DFT results

formula & case & method & remark & result \\
\hline
amorphous InGaZnO$_{4}$ slab bearing 6.9 OH per square nanometer of surface & band of the bend of OH bonded to Ga and In (the higher in wavenumber of 2 such; one mode per cell) at the reacting site after the step O-ZrCl3* + H2O → O-ZrCl2(OH)* + HCl (earlier: ZrCl4 binds at O-H and loses Cl as HCl), 1.2 nm² cell & r²SCAN+rVV10 & not checked against measurements; one small patch, and a learned potential made the glass; other bonds also changed, which the equation doesn't show; the product may have lower forms & out-of-plane IR intensity per cell 5.5 km/mol \\
H-saturated Si(100)-2×1 (two H per dimer, one on each Si) & band of the antisymmetric C-H stretch of CH2 bonded to C and N (3 modes per cell) at the reacting site after the step Si-H* + Hf(NEt2)4 → Si-Hf(NEt2)3* + HNEt2, 1.2 nm² cell & r²SCAN+rVV10 & not checked against measurements; the product may have lower forms & out-of-plane IR intensity per cell 24 km/mol \\
hydroxyl-terminated monoclinic HfO$_{2}$($\bar{1}$11) with 2.3 terminal and 2.3 bridged OH per nm² & band of the bend of OH bonded to two Hf (one mode per cell) at the reacting site after the step O-MoF5* + H2O → O-MoF4(OH)* + HF (earlier: MoF6 binds at O-H and loses F as HF), 1.3 nm² cell & r²SCAN+rVV10 & not checked against measurements; other bonds also changed, which the equation doesn't show; the product may have lower forms & out-of-plane IR intensity per cell 5.5 km/mol \\
clean Si$_{0.25}$Ge$_{0.75}$(001) (2 × 1) & band of the Si-H stretch of SiH bonded to two Ge and Si (one mode per cell) at the reacting site after the step AsH3(g) → AsH2* + H* (at the two atoms of one dimer (bare Si and bare Si)), 2.5 nm² cell & DFT (PBEsol) & not checked against measurements; the product may have lower forms & out-of-plane IR intensity per cell 11 km/mol \\
amorphous SiO2 with 4.1 OH per nm² & band of the symmetric C-H stretch of CH3 bonded to C (one mode per cell) at the reacting site after the step O-H* + O-Si(nPr)Cl2* → (O)2Si(nPr)Cl* + HCl (earlier: Si(nPr)Cl3 binds at O-H and loses Cl as HCl), 1.5 nm² cell & r²SCAN+rVV10 & not checked against measurements; one small patch, and a learned potential made the glass; the product may have lower forms & out-of-plane IR intensity per cell 8.4 km/mol \\
OH/H-terminated AlN(10$\bar{1}$0) (one OH on each surface Al, one H on each surface N) & band of the bend of NH bonded to three Al (the 3rd highest in wavenumber of 3 such; 2 modes per cell) at the reacting site after the step O-H* + MoO2Cl2 → O-MoO2Cl* + HCl, 0.9 nm² cell & DFT (PBEsol) & not checked against measurements; the product may have lower forms; rough, from few k-points & integrated IR absorption intensity per cell, summed over both in-plane polarisations 420 km/mol \\
β-Si$_{3}$N$_{4}$(0001) with 6.0 NH$_{2}$/nm² and 6.0 NH/nm² & band of the twist of NH2 bonded to two Si (mixed with the Mo-N stretch of N bonded to Mo and Si; one mode per cell) at the reacting site after the step N-MoF5* + NH3 → N-MoF4(NH2)* + HF (earlier: MoF6 binds at N-H and loses F as HF; one surface proton had also moved), 1.5 nm² cell & r²SCAN+rVV10 & not checked against measurements; the product may have lower forms & out-of-plane IR intensity per cell 34 km/mol \\
bare (0001)-oriented Ru & band of the rock of CH3 bonded to N (the highest in wavenumber of 3 such; one mode per cell) at the reacting site before the step SiMe3* → SiMe2* + Me* (earlier: SiMe3(NMe2) dissociates at its bond to NMe2), 1.0 nm² cell & rev-vdW-DF2 & not checked against measurements & out-of-plane IR intensity per cell 2.0 km/mol \\
NH$_{2}$/H-terminated GaN(10$\bar{1}$0) (one NH$_{2}$ on each surface Ga, one H on each surface N) & band of the rock of CH3 bonded to Si (the 3rd highest in wavenumber of 3 such; one mode per cell) at the reacting site after the step N-H* + SiMe3(NMe2) → N-SiMe3* + HNMe2, 1.0 nm² cell & rev-vdW-DF2 & not checked against measurements; the product may have lower forms & out-of-plane IR intensity per cell 0.5 km/mol \\
hydroxylated α-Al$_{2}$O$_{3}$(0001) surface with 15.3 bridging OH groups per nm² & band of the bend of OH bonded to two Al (the lower in wavenumber of 2 such; 2 modes per cell) at the reacting site before the step O-H* + RuCp2 → O-Ru(C5H5)* + CpH, 1.4 nm² cell & rev-vdW-DF2 & not checked against measurements; less sure, as it couples to atoms that were held & out-of-plane IR intensity per cell 3.3 km/mol \\
bare (110)-oriented Mo & band of the rock of CH3 bonded to three Mo (mixed with the symmetric Mo-C stretch of CH3 bonded to three Mo; the lower in wavenumber of 2 such; one mode per cell) at the reacting site before the step Me* → CH2* + H* (earlier: Me is adsorbed alone), 1.1 nm² cell & rev-vdW-DF2 & not checked against measurements & out-of-plane IR intensity per cell 0.0 km/mol \\
OH/H-terminated GaAs(110) (one OH on each surface Ga, one H on each surface As) & band of the symmetric Si-C stretch of CH3 bonded to Si (one mode per cell) at the reacting site after the step O-H* + SiMe3(NMe2) → O-SiMe3* + HNMe2, 1.4 nm² cell & rev-vdW-DF2 & not checked against measurements; the product may have lower forms & out-of-plane IR intensity per cell 0.1 km/mol \\